We ran hybrid DFT (HSE06) on a substitutional Pd impurity at the Ga site (PdGa) in zinc-blende gallium arsenide (charge 0, spin 3/2, about Td symmetry, nucleus: As with 4 Ga at 2.45 to 2.46 Å, 6.18 Å from the atom with the most spin, mean of 12 alike) (remark: the ground state is unsure; the isotropic part lacks core polarization; in a test radical the isotropic part was over 25% off the all-electron value) and found that its arsenic-75 hyperfine tensor eigenvalue with the smallest absolute value is 8.35 MHz, its principal HFCC A(⁷⁵As), intermediate in magnitude is 8.64 MHz and its arsenic-75 hyperfine tensor eigenvalue with the largest absolute value is 20.4 MHz.